Computed values

1. a-SiO₂ slab with a surface OH concentration of 4.1 per nm², reaction O-H* + O-Nb(OEt)4* → (O)2Nb(OEt)3* + EtOH (later ligand exchange; following O-H* + Nb(OEt)5 → O-Nb(OEt)4* + EtOH; the grafted Nb is bonded to one O and one OH of the surface), 1.45 nm² supercell: transition-state theory on rev-vdW-DF2//r2SCAN+rVV10 (remark: r2SCAN+rVV10 missed its lab check on barriers; one patch of a glass that a learned potential made; the products lie above the transition state) base-10 logarithm of the rate constant in s⁻¹ for crossing the activation barrier at 100 °C 9.3, base-10 logarithm of the rate constant in s⁻¹ for crossing the activation barrier at 200 °C 9.9, base-10 logarithm of the rate constant in s⁻¹ for crossing the activation barrier at 300 °C 10.3, base-10 logarithm of the rate constant in s⁻¹ for crossing the activation barrier at 400 °C 10.6
2. V adatom on free-standing 1L 1H-WS₂ with one top-face S atom exchanged for O, transition state for permeation through the layer: r2SCAN+rVV10 height above the mid-plane of the sheet -0.60 Å, Bader charge of V 1.19 e, Hirshfeld-partitioned spin magnetization on V 0.39 μB, total magnetic moment 1 μB, nearest-neighbour V–O distance 1.97 Å, nearest-neighbour V–S distance 2.23 Å
3. HfZrO₄ (space group P-1), In dopant on a Zr site (In_Zr), ordered phase of the alloy: DD-RSH-CAM (remark: this method missed its lab check) transition level ε(1+/1-) measured from the VBM 1.63 eV
4. the reaction Ir(CF3C(O)CC(CF3)O)* → Ir* + CF3C(O)CC(CF3)O* on Ir(100): RPBE//rev-vdW-DF2 energy barrier for the surface reaction from the adsorbed initial state 0.82 eV
5. the reaction SiH3SiH2* → SiH3* + SiH2* on Ru/Si-terminated CsCl-type RuSi(110) precovered with 8.2 Si per nm², 0.97 nm² cell: RPBE//rev-vdW-DF2 (remark: the clean surface's value is doubtful) change in apparent activation energy relative to the clean surface, both measured from the gas phase 0.96 eV
6. ZrO₂ (space group P2₁/c), baddeleyite type, a < b < c, β = 99°, shear plane (110), shear direction [001], all other σij = 0: r2SCAN relative change in shear-plane spacing at 13.1% shear strain 0.5 %
7. glassy SiO_x at x = 1.75 (Si₄₀O₇₀ structural model), reaction Si-Si + NH3 → Si-NH2 + H-Si of one molecule with one Si-Si bond, at a 2.31 Å bond chosen as representative, where the Si under attack is bound to 3 O and 1 Si and the departing Si to 3 O and 1 Si, the latter's back bonds at 104°, 112° and 113° to the bond: rev-vdW-DF2 on r2SCAN+rVV10 geometries (remark: barely checked against measurements; the glass is a bond-switching model; other bonds change too; probably about 0.2 eV too low, to judge by coupled cluster on molecules; includes the molecule's move from another atom, where it may react more easily) barrier to reaction from the molecule's energetically most favourable state beside the bond 2.82 eV
8. wurtzite ZnO with Cd on 8.33% of the cation sites, (0001) film at +1% biaxial strain, one quasi-random Zn44Cd4O48 cell, single domain: r2SCAN+rVV10 (remark: not checked against measurements) elastic constant C11 201 GPa, elastic constant C12 127 GPa, elastic constant C13 113 GPa, elastic constant C33 189 GPa, elastic constant C44 36 GPa
9. aqueous oxidation of the Si-Sb bond of SiH2(OH)-SbH2 (a cluster model of antimony-doped silicon) by ClO⁻, microsolvated by 3 additional waters, 1 mol/L etchant, concerted oxidation: B3LYP-D4/C-PCM (remark: this method missed its lab check; only the oxidant's O transfer was searched, and its Cl transfer may be much faster) Gibbs free energy rise ΔG (25 °C, between the two barrier-defining points of ωB97M-V) 51.6 kJ/mol
10. wurtzite ZnO(10-10) bearing 11.9 F per nm² after fluorination, Cl atom (bonded to Si, and to Zn of the surface) of intact adsorbed SiMe3Cl, surface concentration Γ = 0.75 nm⁻²: PBEsol ΔSCF on r2SCAN+rVV10 geometries (remark: its lab check passed, but had no case like this; the surface is metastable, as it has a lower form; at best metastable, as a reacted form is lower; a bond of the surface opens) EB(Cl 2p3/2) (adsorbate-free surface E_vac = 0, calibrated to one experimental line) 206.54 eV
11. amorphous In-Ga-Zn oxide (In:Ga:Zn = 1:3:2), Zn atom (bonded to 5 O at 1.93 to 2.23 Å), defect-free, quenched sample 6: HSE06 on r2SCAN geometries (remark: such values missed their lab check; a learned potential made the glass) QCC C_Q for Zn-67 -22.7 MHz
12. the gas-phase ligand exchange SiH2ClCH3 + BH3 → SiH3Cl + BH2CH3: ωB97X-D3(BJ) entropy of reaction at 298 K and 1 bar 12.5 J/(mol K), ΣZPE(products) − ΣZPE(reactants) 1.2 kJ/mol
13. a shorted capacitor of polar (Pca21) Hf0.5Zr0.5O2 (111) between Pt(111) electrodes, 6 cation planes thick, ordered alloy, fcc Pt strained to fit the film, abrupt single-domain model, polarization counted from cubic fluorite, polarized from bottom to top, with one O vacancy just above cation plane 4 from the bottom (by its place in the cubic fluorite), on a site that is fourfold in the bulk, one per 45 Å², neutral cell: LDA on r2SCAN+rVV10 geometries (remark: not checked against measurements; an electrode reconstructed; includes a change in the film far from the defect) formation energy of a vacancy with respect to O₂ at 0 K, without correction 6.17 eV
14. In-Ga-Zn oxide (amorphous, 2:3:1 metal atomic ratio), O atom (bonded to 3 Ga at 1.86 to 1.93 Å), quenched sample no. 4, free of defects: r2SCAN (remark: such values missed their lab check; a learned potential made the glass) electric quadrupole coupling constant C_Q of the O-17 nucleus 5.84 MHz, EFG asymmetry parameter η 0.21
15. polar Pca2₁ Hf₀.₅Zr₀.₅O₂ with cation-site fractions of 9.38% Sc and 9.38% V, cell relaxed to zero stress, single Hf₁₃Zr₁₃Sc₃V₃O₆₄ SQS, all units switched together via the tetragonal structure: LDA (remark: the same calculation in r2SCAN+rVV10 missed its lab check; real films switch at far lower fields) forward intrinsic coercive field (maximum-slope estimate from the switching path) 21.4 MV/cm, backward-switching intrinsic Ec, from the steepest gradient of the energy–polarization path 27.0 MV/cm
16. gaseous PtO(OH), name: hydroxooxoplatinum: binary-encounter-Bethe (BEB) theory on G0W0 levels//ωB97X-D3(BJ) (remark: not checked against measurements) kiz (Maxwellian, Te = 2 eV) 1.8e-16 m³/s, kiz (Maxwellian, Te = 3 eV) 1.6e-15 m³/s, kiz (Maxwellian, Te = 5 eV) 1.1e-14 m³/s, kiz (Maxwellian, Te = 10 eV) 6.1e-14 m³/s
17. O vacancy near the amorphous La₂O₃/amorphous HfO₂ interface, at a depth of 2.3 Å in amorphous La₂O₃ from interface 1, 4-fold coordinated by La: HISS (remark: one site in one model; includes a wider rearrangement of the stack; a lower structure may be missing; the same calculation in HSE06 missed its lab check) Hubbard U of the defect level, U_eff, with q = +1 as the middle charge state -0.07 eV
18. reaction SiH₂I₂* → SiH₂I* + I* on Si-terminated NbSi₂(10-12) precovered with 3.9 N(CH₃)₂ per nm², surface cell area 1.53 nm²: harmonic transition-state theory on r2SCAN+rVV10//rev-vdW-DF2 (remark: the same calculation in rev-vdW-DF2 missed its lab check on clean surfaces' barriers; the layer rearranges into a higher form than its reference, and a lower one may exist; only an estimate, as no saddle converged) log10 of the backward rate constant in site⁻¹ s⁻¹ at 300 °C and unit coverages -3.8
19. bare Ge(100), with buckled dimers (p(2×2)), reaction TiCl4 → TiCl3* + Cl* (dissociative adsorption), 1.28 nm² cell: RPBE//r2SCAN+rVV10 (remark: not checked against measurements) ΔE_ads before reaction (negative if bound) 0.25 eV, reaction energy from separated reactants to product -0.17 eV, energy change from the separated reactants to the product, at the best site located 0.01 eV
20. Si(100)-(2×1), with one F on each dimer atom, etch step (*Si)2SiF2 + Br2(g) → (*Si)SiBrF2 + *SiBr (Br2 breaking the Si-Si back bond; once the site has reacted with 1 F2), 1.18 nm² cell: transition-state theory on RPBE//r2SCAN+rVV10 (remark: r2SCAN+rVV10 missed its lab check on barriers; a lower path may exist) log₁₀[r(1 Torr, 25 °C)/s⁻¹] for reaction from the gas phase (r per free site) -15.8, log₁₀[r(1 Torr, 250 °C)/s⁻¹] for reaction from the gas phase (r per free site) -8.2, log₁₀[r(1 Torr, 600 °C)/s⁻¹] for reaction from the gas phase (r per free site) -4.0
21. NiSi₂ (space group Fm-3m), vanadium dopant on a Ni site: RPBE on r2SCAN geometries V site moment, m(V) 0.84 μB
22. bare TiN(100) modified by O replacing N (8.4 per square nanometre), recoil ejection of TiO from the surface, Ti at z_top − 0.36 Å (z_top = highest atom), TiO kicked as one unit along the outward normal with its shared ligands, bonded to the surface via 2 Ti-N, 2 Ti-O and 4 O-Ti, A = 0.71 nm², T = 0 K, 10.32 eV recoil, single trajectory: r2SCAN molecular dynamics maximum atomic displacement in the slab as the TiO clears the surface 0.25 Å
23. MoSi2 (space group I4/mmm), free-standing 2.94 nm thick (110) film, 13 atomic layers, with 5.6 N atoms/nm² adsorbed in an ordered layer on the top face: r2SCAN adsorption height of N relative to the highest film atom 0.93 Å, smallest N adatom–Si nearest-neighbour separation 1.72 Å
24. dissociation of adsorbed CH₃OH to adsorbed CH₂OH and H on Sc/Si-terminated ScSi(010) (unit cell with c < a < b): optB88-vdW//rev-vdW-DF2 (remark: not checked against measurements) ΔrE for separately adsorbed species -0.11 eV
25. Ru(0001) with a (2×2) O adlayer at quarter-monolayer coverage in hcp hollows, band of the rock of CH2 bonded to C and Zn (mixed with the rock of CH3 bonded to C; one mode per cell) at the reacting site after the step ZnEt2 → ZnEt* + Et*, cell area 1.0 nm²: rev-vdW-DF2 (remark: not checked against measurements; the product may have lower forms) IR intensity per cell with the field normal to the surface 0.0 km/mol
26. Ru(0001)/β-Si₃N₄(0001) CSL heterointerface containing Ge, most favorable segregation site, 1 solute per 1.58 nm², supercell with 25:3 surface cells, rotation angle 30°, in-plane strains in Si₃N₄ of 2.6% and 2.6%: r2SCAN (remark: an idealized interface, with no sites tried inside the Si3N4) minimum Ge-Ru distance from the solute 2.57 Å, minimum Ge-N distance from the solute 3.22 Å, Bader charge on the Ge solute atom 0.22 e, V_Voronoi of the Ge solute 15.3 Å^3
27. a-InGaO (In:Ga = 1:1), O atom (bonded to 3 Ga at 1.86 to 1.99 Å), quenched sample no. 8, free of defects: HSE06 on r2SCAN geometries (remark: such values missed their lab check; a learned potential made the glass) electric quadrupole coupling constant C_Q of the O-17 nucleus 5.95 MHz
28. bare (0001)-oriented rhenium surface, ordered monolayer of the carboxylic acid C13H26O2 (R-COOH → RCOO* + ½ H2, R = dodecyl), 5.08 × 10¹⁴ molecules/cm², 1 per cell: rev-vdW-DF2 (remark: this kind of calculation missed its lab check) coating thickness t (highest atom of the surface before coating to highest atom of the monolayer, H ignored) 15.8 Å
29. amorphous Ga-Zn oxide (Ga:Zn = 1:5), O atom (neighbours Zn at 1.91 Å (which has 4 O), Zn at 1.98 Å (4 O), Zn at 1.98 Å (4 O), Zn at 2.04 Å (4 O)), defect-free, quenched sample 4, 1 eV broadening, energy scale calibrated to ZnO's measured peak: LAK with a full core hole on r2SCAN geometries (remark: such values missed their lab check; a learned potential made the glass) photon energy at which the O K-edge absorption cross section first reaches 0.25 Mb 531.60 eV, absorption-weighted mean photon energy ⟨E⟩ at the O K edge from 528 to 548 eV 538.72 eV, O K-edge XANES peak energy (peak 1 of 3) 534.0 eV, E_peak (O K-edge XAS, 2nd of 3 peaks) 539.0 eV, energy of the 3rd of 3 absorption maxima at the oxygen K edge 544.7 eV
30. MoN (space group Pnma), La diffusing by the vacancy mechanism, replacing molybdenum, paired with a molybdenum vacancy, with b < c < a: r2SCAN (remark: not checked against measurements; the perfect host can distort, which makes this less sure; a structure wasn't relaxed in its final electronic state; activation energies built on it missed their lab check) migration energy along [010] 3.48 eV, upper bound on the migration barrier within the (100) plane 4.27 eV, upper limit on the migration energy for diffusion in all three dimensions 4.31 eV, highest saddle-point energy for solute jumps, relative to the most stable solute–vacancy pair 0.18 eV
31. rutile GeO₂ (space group P4₂/mnm), Ni dopant on a Ge site (Ni_Ge), M_tot = 0 μ_B at q = 0, M_tot = 1 μ_B at q = -1: DD-r2SCAN (remark: such barriers missed their lab check, and real ones can be far lower) Marcus barrier for electron capture in charge state 0 1.58 eV, Eb,p (classical, CC diagram, q = -1 before capture) 0.04 eV, Marcus hole-capture barrier, q = -1 0.03 eV
32. F⁻-mediated oxidation of the Si-Si linkage of cluster SiH₂F-SiH₃ (silicon model) by H₂O₂ in H2O, microsolvated by 3 additional waters, 1 M etchant with its components preassociated, oxidation via a stepwise route: ωB97M-V/SMD//B3LYP-D4 (remark: this method missed its lab check) Gibbs free energy of association of the separated reactants into the reactant complex at 25 °C 12.9 kJ/mol, Gibbs free energy of the intermediate (adduct) relative to the separated reactants at 25 °C 12.9 kJ/mol, relative Gibbs energy of TS2 at 25 °C (forming Si–O, breaking Si–Si and O–O, 2 H transfers, separated reactants = 0) 53.0 kJ/mol, Gibbs free energy of the product complex relative to the separated reactants at 25 °C -549.1 kJ/mol